When the reactant complex of the gas-phase ligand exchange TiHCl3 + BH3 → TiH2Cl2 + BH2Cl (singlet) is calculated with PBE0-D3(BJ)//ωB97X-D3(BJ) (remark: not checked against measurements), the H − H(separated reactants) at 298 K is -202.1 kJ mol⁻¹.